Simulation summary

Calculations on a free-standing 0.99 nm thick (110) film of CuAl2 (space group I4/mcm) (9 atomic layers, both faces Al-terminated and cut 1.35 Å above the next Al layer, with 4.9 F atoms/nm² adsorbed in an ordered layer on the top face) with PBEsol on rescaled r²SCAN geometries (remark: not checked against measurements) yield an adsorption energy per F atom (against ½ F2, negative if bound, without zero-point energy) of -4.57 eV. With ωB97M-V//r²SCAN+rVV10, we obtain for the reaction O-H* + O-ZnEt* → (O)2Zn* + C2H6 (later ligand exchange; following O-H* + ZnEt2 → O-ZnEt* + C2H6; the grafted Zn is bonded to one O and one OH of the surface) on hydroxylated m-HfO2(-111), OH_t = 2.3 nm⁻² and OH_br = 2.3 nm⁻² (t = terminal, br = bridging) (1.31 nm² slab cell) (remark: not checked against measurements) a reaction energy (to the separated products) of 1.37 eV, a reaction energy (to the separated products, at the best site found) of 1.29 eV, a reaction energy (to the adsorbed products, before desorption) of 0.96 eV and a desorption energy of the gaseous product of 0.41 eV. With transition-state theory on HSE06-D3(BJ)//r²SCAN+rVV10, we obtain for the reaction O-H* + butanal → O-(butanal·H)* on methylated a-SiO2 representing SiOCH, with surface densities of 2.8 nm⁻² for Si-CH3 and 1.4 nm⁻² for OH (1.45 nm² slab cell, gas phase at 10 Pa) (remark: r2SCAN+rVV10 missed its lab check on sticking probabilities; one patch of a glass that a learned potential made; the product can fall back, so it assumes a further step that takes 1 s; the slab may have a lower form) a log10 of the net rate per site in s⁻¹, ignoring competing reactions (150 °C) of -13.0, a log10 of the net rate per site in s⁻¹, ignoring competing reactions (250 °C) of -10.7, a log10 of the net rate per site in s⁻¹, ignoring competing reactions (350 °C) of -9.2 and a log10 of the net rate per site in s⁻¹, ignoring competing reactions (450 °C) of -9.1. With DFT-r2SCAN, we obtain for an O atom (bonded to 2 In and 3 Zn; to 1 In and 3 Zn without the defect; 3.58 Å from the defect) at interstitial H (charge +1; as a hydroxyl; nearest metals In at 2.5 Å, Zn at 2.6 Å, In at 2.6 Å, Zn at 2.7 Å and Ga at 2.9 Å) in low-density amorphous InGaZnO4 (5.53 g/cm³) (remark: not checked against measurements; a learned potential made the glass; includes a lasting rearrangement of the glass; without the cell's charged background, about 0.2 eV higher per unit of positive charge; with the core hole its sign may differ) an initial-state O 1s binding-energy shift (relative to its element's mean in the defect-free film) of -0.12 eV and an initial-state O 1s binding-energy shift (relative to the same atom without the defect) of 0.01 eV. Calculations on the band of the N-H stretch of hydrogen-bonded NH2 bonded to two Si (the higher in wavenumber of 2 such; one mode per cell) at the reacting site before the step N-MoF5* + NH3 → N-MoF4(NH2)* + HF (earlier: MoF6 binds at N-H and loses F as HF; one surface proton had also moved) on β-Si3N4(0001) with NH2 and NH coverages of 6.0 and 6.0 nm⁻² (lateral cell size 1.5 nm²) with DFT-PBEsol (remark: not checked against measurements) yield an infrared intensity (per cell, field normal to the surface) of 180 km/mol. With RPBE//rev-vdW-DF2, we obtain for the elementary step cyclo[C(CCO)CCHCHCH]* → cyclo[C(C)CCHCHCH]* + CO* over Rh(211) (remark: not checked against measurements) a reaction energy (each species adsorbed separately) of -0.91 eV. With transition-state theory on rev-vdW-DF2//r²SCAN+rVV10, we obtain for the reaction [C6H17N2Si]* + MoO2Cl2 → Cl* + [C6H17N2Si]MoO2Cl* at a full inhibitor layer of bis(dimethylamino)dimethylsilane (bound by SiMe2(NMe2)2 → SiC6H17N2* + ½ H2; 1.9 per nm²) on bare Ru(0001) (1.57 nm² cell, gas at 10 Pa) (remark: not checked against measurements; from a constrained structure, not a true saddle; the adsorbed precursor is ionized, so this holds only at about one per cell; with estimated vibrations) a log10 of the rate constant of the reaction from the adsorbed state in s⁻¹ (400 °C) of 3.9. With harmonic transition-state theory on rev-vdW-DF2, we obtain for the reaction SiH3SiH2* → SiH3* + SiH2* on Mo(111) (remark: this method missed its lab check on barriers) a log10 of the forward rate constant in s⁻¹ (200 °C) of 11.1, a log10 of the forward rate constant in s⁻¹ (300 °C) of 11.3, a log10 of the forward rate constant in s⁻¹ (400 °C) of 11.5 and a log10 of the backward rate constant in s⁻¹ (300 °C, per site at unit coverages) of -5.0. Calculations on the gas-phase reaction TiCpI3 → TiCpI2 + I with a collision-limit estimate on CCSD(T)//PBE0-D3(BJ) (remark: not checked against measurements) yield a log10 of an upper bound on the high-pressure rate constant in s⁻¹ (200 °C) of -6.9, a log10 of an upper bound on the high-pressure rate constant in s⁻¹ (300 °C) of -2.5 and a log10 of an upper bound on the high-pressure rate constant in s⁻¹ (400 °C) of 0.6. Calculations on the gas-phase reaction Ge(NEtMe)4 + HF → GeF(NEtMe)3 + HNEtMe with r²SCAN-D4//PBE0-D3(BJ) (remark: not checked against measurements; the reactants first form a complex; the barrier from the reactants' complex may be much higher) yield an activation enthalpy at 298 K (one step, from separated reactants) of -12.6 kJ/mol. With DFT-HSE06, we obtain for the Ti(In)-V(In) complex in bixbyite In2O3 (charge -1, spin 1/2, on the In site with 6 O at a mean 2.18 Å and the In site with 6 O at a mean 2.19 Å, about C1 symmetry, nucleus: In with 6 O at 2.10 to 2.27 Å, 2.27 Å from the atom with the most spin) (remark: this charge is never the stable one; the isotropic part lacks core polarization) an isotropic ¹¹⁵In hyperfine coupling a of -120 MHz and an axial ¹¹⁵In hyperfine coupling b (A∥ = a + 2b) of -1.28 MHz. With scalar-relativistic r²SCAN, we obtain for the F–Ca pair (neutral atoms, isolated) (lowest-lying state found, taken as positive with the positive pole at Ca) a dipole moment (0.4 Å apart) of 0.88 D, a dipole moment (0.45 Å apart) of 0.80 D, a dipole moment (0.5 Å apart) of 0.45 D, a dipole moment (0.6 Å apart) of 0.60 D, a dipole moment (0.7 Å apart) of 0.98 D and a dipole moment (0.8 Å apart) of -0.24 D. Calculations on O(i) in Al7BN8 (space group Cm) (ordered phase of the alloy) with DFT-HSE06 (remark: a lower state may be missing; the host's gap may be too narrow; the guest may have taken a host atom's site; this method missed its lab check) yield a transition level above valence band (+2/+1) of 0.97 eV, a transition level below conduction band (+2/+1) of 4.08 eV, a transition level above valence band (+1/0) of 1.77 eV, a transition level below conduction band (+1/0) of 3.28 eV, a transition level above valence band (0/-2) of 3.01 eV and a transition level below conduction band (0/-2) of 2.05 eV. Calculations on P2(a) → 2 P(a), NiSi(111), Ni/Si termination with harmonic transition-state theory on r²SCAN+rVV10//rev-vdW-DF2 (remark: the same calculation in rev-vdW-DF2 missed its lab check on barriers) yield a log10 of the forward rate constant in s⁻¹ (200 °C) of 8.3, a log10 of the forward rate constant in s⁻¹ (300 °C) of 9.1, a log10 of the forward rate constant in s⁻¹ (400 °C) of 9.6 and a log10 of the backward rate constant in s⁻¹ (300 °C, per site at unit coverages) of 2.2. Calculations on cyclo[CH2CH2CH2CH2CH2CH2CHCH]* + * → cyclo[CH2CH2CH2CHCH2CH2CHCH]* + H* over Ir(211) with rev-vdW-DF2 (remark: this method missed its lab check) yield an activation barrier from the adsorbed reactant of 0.61 eV and an energy of the transition state relative to the gas-phase reactant of -1.77 eV. With HSE06-D3(BJ)//r²SCAN+rVV10, we obtain for the reaction GeH3* + H* → GeH2* + H2(g) (elimination from an adsorbed fragment; the group's H leaves with the other site's H, and its Ge atom bonds to that site) at two neighbouring rebonded atoms at a step's foot (Si-GeH3 and Si-H) on otherwise H-covered Si(001)-2×1 with rebonded SB steps (4.73 nm² cell) (remark: not checked against measurements) an activation barrier of 2.77 eV and a reverse barrier (from the adsorbed products) of 1.73 eV. With ωB97M-V//ωB97X-D3(BJ), we obtain for vapor-phase HCl addition to MoOCl3 producing Mo(OH)Cl4 (remark: not checked against measurements) an activation enthalpy at 298 K (from separated reactants, doublet path) of 54.9 kJ/mol. Calculations on interstitial F at the Σ3 (112)[1-10] symmetric tilt grain boundary in CsCl-type NiAl (1.24 solute atoms/nm²) with LAK + Landauer transport (remark: the same calculation in r2SCAN missed its lab check on pure metals' clean boundaries; may not be converged) yield a specific resistance added to the clean boundary's of 0.149 fΩ m², a specific resistance of 0.455 fΩ m², a mean electron reflection probability of 32.3 % and a Landauer conductance per area of 0.7087 ×10¹⁵ S/m². With PBEsol on HSE06 geometries, we obtain for Cu on Zn's site next to a vacancy of Zn in wurtzite ZnO (space group P63mc) (charge 0, spin 3/2, about C1 symmetry, nucleus: O with 3 Zn at 2.00 to 2.01 Å, 3.89 Å from the atom with the most spin) (remark: another electronic state than HSE06's; sensitive to the k-mesh) an isotropic ¹⁷O hyperfine coupling a of -4.63 MHz, an axial ¹⁷O hyperfine coupling b (A∥ = a + 2b) of -15.5 MHz, a quadrupole coupling eQVzz/h of ¹⁷O of -1.41 MHz and a net spin on the atom (in its Voronoi cell) of 0.347 electrons. With HSE06 on r²SCAN geometries, we obtain for an In atom (bonded to 6 O at 2.06 to 2.37 Å) in amorphous In-Ga-Zn oxide (In:Ga:Zn = 5:1:3) (defect-free, quenched sample 3) (remark: such values missed their lab check, which had only other elements; a learned potential made the glass) a quadrupole coupling C_Q of ¹¹⁵In of 254 MHz. With DFT-r2SCAN, we obtain for slip by 1/2[110] on the (001) plane in Pt (space group Fm-3m) (remark: not checked against measurements) a unstable stacking fault energy (relaxed only along the normal) of 471 mJ/m², a fraction of the slip at the energy's maximum (relaxed only along the normal) of 0.4 and a greatest restoring stress (relaxed only along the normal) of 8.32 GPa. Calculations on the gas-phase dissociation ZrMeF → ZrF + CH3 with ωB97M-V//ωB97X-D3(BJ) (remark: not checked against measurements; a ground state's spin is unsure) yield a bond dissociation energy at 0 K of 2.89 eV. With transition-state theory on r²SCAN+rVV10, we obtain for the reaction OH* + HCOOH → O2CH* + H2O on amorphous Al2O3 with 7.2 OH per nm² (1.11 nm² cell, gas at 10 Pa) (remark: this method missed its lab check on sticking probabilities; includes a surface proton's move; one patch of a glass that a learned potential made; other bonds change too; the slab has a lower form; with estimated vibrations) a log10 of the net rate per site in s⁻¹, ignoring competing reactions (150 °C) of 3.4, a log10 of the net rate per site in s⁻¹, ignoring competing reactions (250 °C) of 4.4, a log10 of the net rate per site in s⁻¹, ignoring competing reactions (350 °C) of 4.2 and a log10 of the net rate per site in s⁻¹, ignoring competing reactions (450 °C) of 4.1. With DFT-PBEsol, we obtain for monoclinic P21/c ZrO2 co-doped with La (12.5%) and Nb (12.5%) on the cation sublattice (fully relaxed, single Zr24La4Nb4O64 SQS) (remark: not checked against measurements) a calculated band gap (counting any defect levels) of 2.76 eV. With transition-state theory on rev-vdW-DF2//r²SCAN+rVV10, we obtain for MoCl5 adsorbed on a full inhibitor layer of trimethoxy(propyl)silane (bound by Si(nPr)(OMe)3 + H* → SiC5H13O2* + CH4O; 2.0 per nm²), less one molecule per cell, on amorphous TiO2 surface bearing 4.1 OH groups per nm² (lateral cell area: 1.46 nm²) (remark: not checked against measurements; one patch of a glass that a learned potential made; with estimated vibrations) a Arrhenius activation energy of molecular desorption (400 °C) of 1.31 eV, a log10 of the rate constant of molecular desorption in s⁻¹ (250 °C) of 5.1, a log10 of the rate constant of molecular desorption in s⁻¹ (400 °C) of 8.0 and a log10 of the rate constant of molecular desorption in s⁻¹ (550 °C) of 9.7. Calculations on the etch step *Ti + *OH + HCl(g) → *Ti-Cl + H2O(g) (HCl turning OH into H2O) on TiN(111), with a full layer of O in the places of the next N, and H on one O in three (lateral cell area of 0.93 nm²) with transition-state theory on rev-vdW-DF2//r²SCAN+rVV10 (remark: not checked against measurements; a lower path may exist; a structure isn't fully relaxed; a surface atom is also pulled from its site; the products lie above the transition state) yield a log10 of the rate of crossing the barrier in s⁻¹ (from the gas at 1 Torr, per free site, 25 °C) of -28.7, a log10 of the rate of crossing the barrier in s⁻¹ (from the gas at 1 Torr, per free site, 250 °C) of -15.1, a log10 of the rate of crossing the barrier in s⁻¹ (from the gas at 1 Torr, per free site, 600 °C) of -7.8, a log10 of the rate constant of crossing the barrier in s⁻¹ (from the adsorbed state, 25 °C) of -27.6, a log10 of the rate constant of crossing the barrier in s⁻¹ (from the adsorbed state, 250 °C) of -10.2 and a log10 of the rate constant of crossing the barrier in s⁻¹ (from the adsorbed state, 600 °C) of -1.0. With rev-vdW-DF2, we obtain for the reaction SiI3CH2CHCH2* → SiI2CH2CHCH2* + I* on Si-terminated MnP-type RhSi(011) (axes b < a < c) (remark: this method missed its lab check) an activation barrier from the adsorbed reactant of 0.81 eV and an energy of the transition state relative to the gas-phase reactant of -0.68 eV. Calculations on gaseous Si(OMe)3(OPh) (name: trimethoxy(phenoxy)silane) with ωB97X-D3(BJ) yield a zero-point energy of 6.161 eV. Calculations on the gas-phase reaction Ti(NHEt)(NMe2)3 → Ti(NH2)(NMe2)3 + C2H4 with transition-state theory on r²SCAN-D4//PBE0-D3(BJ) (remark: not checked against measurements) yield a log10 of the high-pressure rate constant in s⁻¹ (200 °C) of -15.7, a log10 of the high-pressure rate constant in s⁻¹ (300 °C) of -10.6 and a log10 of the high-pressure rate constant in s⁻¹ (400 °C) of -7.1. Calculations on the reaction O-H* + Hf(NMe2)4 → O-Hf(NMe2)3* + HNMe2 (first ligand exchange) on hydroxylated MgO(111) with 13.1 bridging OH per nm² (0.91 nm² slab cell) with RPBE//r²SCAN+rVV10 (remark: r2SCAN+rVV10 missed its lab check on barriers; crowded by its periodic images; includes a rearrangement after desorption) yield an overall barrier (largest rise from any state to a later one, desorption included) of 1.91 eV. Calculations on an adlayer of RuCp on Al-terminated RuAl(100) (1.61 nm² cell) with RPBE//rev-vdW-DF2 (remark: not checked against measurements; a forced packing, past saturation; the program warned about an electronic state) yield a mean formation energy per adsorbate (5.6 per nm², against Ru(s), CH4(g) and H2(g)) of 8.29 eV. With ωB97X-D3(BJ), we obtain for gaseous NiMe2⁻ (doublet, anion of: dimethylnickel) a zero-point energy of 1.827 eV.